Calculated properties

| Compound | Space group | System | Method | Remark | Result | observed |
|---|---|---|---|---|---|---|
| Y2CdP2Br2 | R3m | Se substituting for Br (3-fold site), 12.5% Se | PBEsol | doubtful: the moment doesn't fit the electron count, so bands are partly filled on this k-mesh | net spin moment of the cell 0.744 μB; largest spin moment on one atom 0.170 μB | - |
| BiSbTe3 | - | sheet | vdW-DF2 | - | electron affinity 4.45 eV | - |
| (100)-oriented ferroelectric orthorhombic HfO<sub>2</sub> surface | - | d<sub>slab</sub> = 7.8 Å | PBEsol | - | electron affinity 1.72 eV | HfO2 (phase not stated): electron affinity 2.5 eV |
| SnGe4STe4 | P1 | neutral Te vacancy (site 2 of 4), 30-atom cell | rVV10 | - | mean outward shift of the defect site's first shell of neighbours -0.376 Å; largest shift of a host atom 0.510 Å | - |
| (11-20)-oriented HgCdBeSe<sub>3</sub> surface | P3m1, No. 156 | d<sub>slab</sub> = 8.1 Å | r²SCAN | - | mean distance to the nearest neighbour 2.407 Å; distance between the film's outermost nuclei 7.084 Å; shortest distance between two atoms 2.162 Å | - |
| PbGeS<sub>3</sub> | P2<sub>1</sub>/c, No. 14 | isolated sheet, 1L | rev-vdW-DF2 | - | calculated band gap 2.14 eV | bulk PbGeS3 (monoclinic, P21/c): band gap 2.57 eV |
| Ru | - | film with its surfaces parallel to the (0001) planes, ≈13 Å thick, Ru → Pd substitution at the outermost Ru sites | PBE | - | calculated band gap 0.00 eV | - |
| (11-20)-oriented ZnHgTe<sub>2</sub> surface | R3m, No. 160 | d<sub>slab</sub> = 4.4 Å | PBEsol | - | mean distance to the nearest neighbour 2.610 Å; distance between the film's outermost nuclei 2.929 Å; shortest distance between two atoms 2.555 Å | - |